B2 RuSi, (2 1 0) surface plane | DFT (PBEsol) | work function: 4.75 eV
CuTaO3 (space group R-3c), interstitial H | a hydrogen-like model (on r2SCAN's band mass) (remark: a hydrogen-like estimate) | defect's donor level by HSE06, below the conduction-band bottom: 0.00 eV | defect's deepest level by HSE06, from the nearer band edge: 0.00 eV
SnSb2Te (space group R3m) | r2SCAN+rVV10 | formation energy: -0.12 eV/atom
K3Bi3Se4S2 (space group P-3m1) | r2SCAN meta-GGA | density: 5.29 g/cm³ | energy above competing phases: 4 meV/atom | cohesive energy: 3.04 eV/atom
Y2C2Te (space group I41/amd) | r2SCAN+rVV10 | volume: 19.7 Å³/atom
Pd5Hg2Ge (space group P4/mmm) | DFT (PBEsol) | density: 13.28 g/cm³ | energy above competing phases: 59 meV/atom | states at Fermi level: 0.20 per eV per atom
HfIr3 (space group P63/mmc) | r2SCAN meta-GGA | mean energy of a set of vacancies: 2.69 eV
Cr2O2(TeO3) (space group P-1) | r2SCAN meta-GGA | largest atomic moment: 2.32 μB | magnetisation: 0.00 T | lead of parallel spins over the best other order: -37 meV per magnetic atom
RhIr3Ge4 (space group Pm), (011) surface | RPBE | adsorption energy of H by RPBE: -0.38 eV | adsorption energy of S by RPBE: -0.79 eV | adsorption energy of H less that of S by RPBE: 0.41 eV
RbNb3Mo2O14 (space group R-3m) | HSE06 hybrid DFT | calculated least direct gap: 3.64 eV | calculated band gap with spin-orbit coupling: 3.60 eV | density: 3.85 g/cm³ | energy above competing phases: -18 meV/atom
KCoGa2 (space group Cmme) | r2SCAN meta-GGA | bulk modulus: 19 GPa
Hf3TeSe5 (space group P31m) | HSE06 hybrid DFT | calculated band gap: 0.93 eV
NaAgBeSiS4 (space group I-4), (112) surface | r2SCAN meta-GGA | surface energy: 0.44 J/m2
BaZnAlF7 (space group C2/c) | r2SCAN meta-GGA | magnetic moment: 0.00 μB/atom
La2Mo3O12 (space group C2/c) | HSE06 hybrid DFT | formation energy: -2.56 eV/atom [observed: formation enthalpy = -4324 kJ/mol (monoclinic)]
Pd4PtCu4Zn (space group R3m), (11-20) surface | r2SCAN meta-GGA (remark: on (11−20), with the saddle 0.18 eV below the gas) | barrier to splitting gaseous H2 in r2SCAN: 0 eV
Ba10As2Se7 (space group P21/c), (1 1 -1) surface plane | r2SCAN meta-GGA (remark: may be polar) | surface energy: 0.45 J/m2
CoPt2Sn3Te3 (space group Pca21) | r2SCAN meta-GGA | volume: 22.7 Å³/atom
NiV2O6 (space group P2/m) | r2SCAN+U | density: 3.88 g/cm³ | energy above competing phases: 22 meV/atom
Cs10LiCu4Nb4AsTe20 (space group C2) | r2SCAN+rVV10 | calculated band gap: 0.67 eV
Ti3Ga2Sn (space group Immm), (1 0 0) surface plane, slab: large | learned potential, on a structure that it relaxed and DFT didn't | adsorption energy of H by a learned potential, on a structure that it relaxed and DFT didn't: -0.27 eV | adsorption energy of N by a learned potential, on a structure that it relaxed and DFT didn't: -1.16 eV | adsorption energy of H less that of N by a learned potential, on a structure that it relaxed and DFT didn't: 0.89 eV
La4Ni3Ir (space group Pmm2) | r2SCAN meta-GGA | bulk modulus: 63 GPa
SrSi6N8 (space group Imm2) | r2SCAN meta-GGA | bulk modulus: 162 GPa
LiAgAu2Ti2O6 (space group C2/m) | r2SCAN meta-GGA | calculated band gap: 1.23 eV
GaZr2NS2 (space group P-3m1) | r2SCAN meta-GGA | density: 5.32 g/cm³ | energy above competing phases: 199 meV/atom | cohesive energy: 5.56 eV/atom | states at Fermi level: 0.14 per eV per atom
Sc2TeI4 (space group Im-3m) | r2SCAN+rVV10 | volume: 38.0 Å³/atom
RbHf2ZrNbN5 (space group R3m) | r2SCAN meta-GGA | bulk modulus: 179 GPa
Au2TeO6 (space group P21/c), (1 0 0) surface plane | r2SCAN+D4 | surface energy: 0.32 J/m2
MgGa2Te4 (space group I-4) | HSE06 hybrid DFT | calculated least direct gap: 2.44 eV | calculated band gap with spin-orbit coupling: 1.88 eV
CsC4 (space group Pmma) | HSE06 hybrid DFT | calculated band gap: 0.00 eV
ordered Hg0.25Zn0.75S (space group I-42m) | r2SCAN+rVV10 | magnetic moment: 0.00 μB/atom
WMo2Ni3Pd3 (space group Pmmn), (112) surface, no spin | r2SCAN meta-GGA | work function: 4.67 eV